r²SCAN run on a-InGaZnO₄ at a low density of 5.24 g/cm³, O atom (bonded to 1 In and 2 Ga; to 1 In, 2 Ga and 1 Zn without the defect; 3.29 Å from the defect) at an O vacancy holding one H (charge +1; as H on metal; the missing O was bonded to 1 In, 1 Ga and 1 Zn; nearest metals In at 2.1 Å, Zn at 2.4 Å, Ga at 3.3 Å, In at 3.5 Å and Zn at 3.7 Å) (remark: such values missed their lab check; a learned potential made the glass; includes a lasting rearrangement of the glass) finished: quadrupole coupling C_Q of ¹⁷O = 4.08 MHz, field-gradient asymmetry η = 0.50